DFT results

At the r2SCAN meta-GGA level, Ba11Bi9O30 (space group P-1, #2) shows a magnetic moment of 0.00 μ_B/atom.
At the r2SCAN meta-GGA level, SrGa2Al2 (space group I4/mmm, #139) shows a magnetic moment of 0.00 μ_B/atom.
According to r2SCAN meta-GGA, Co2InGe (space group Fm-3m, #225) has a magnetic moment of 0.42 μ_B/atom.
According to r2SCAN+rVV10, La3GaBr3 (space group Pm-3m, #221) has a magnetic moment of 0.00 μ_B/atom.
According to r2SCAN meta-GGA, InOsO4 (space group P21/c, #14) has a magnetic moment of 0.00 μ_B/atom.
At the DFT (PBEsol) level, LuSiB (space group P-6m2, #187) shows a magnetic moment of 0.00 μ_B/atom.
At the r2SCANh level, YAg16Ga15Te8S24 (space group P1, #1) shows a magnetic moment of 0.00 μ_B/atom.
According to r2SCAN meta-GGA, Ti11O14 (space group C2/m, #12) (remark: the magnetic order is undecided) has a magnetic moment of 0.00 μ_B/atom.
According to r2SCAN+rVV10, Sr2SiS4 (space group Pnma) has a magnetic moment of 0.00 μ_B/atom.
At the r2SCAN+rVV10 level, InGa2N3 (space group Cmc21, #36) shows a magnetic moment of 0.00 μ_B/atom.
According to r2SCAN meta-GGA, Ta2MoC3 (space group Immm, #71) has a magnetic moment of 0.00 μ_B/atom.
According to r2SCAN meta-GGA, CaGa2B2O7 (space group Cmcm, #63) has a magnetic moment of 0.00 μ_B/atom.
At the r2SCAN+rVV10 level, Ni2BiTe (space group P-6m2, #187) shows a magnetic moment of 0.00 μ_B/atom.
At the HSE06 hybrid DFT level, Cu3FeS4 (space group P3m1, #156) (remark: the magnetic order is undecided) shows a magnetic moment of 0.01 μ_B/atom.
At the r2SCAN+U+rVV10 level, Cu2MoO4(SeO3) (space group P21/c, #14) shows a magnetic moment of 0.00 μ_B/atom.
At the HSE06 hybrid DFT level, ErCu3S3 (space group R-3, #148) (remark: 4f moments left out) shows a magnetic moment of 0.00 μ_B/atom.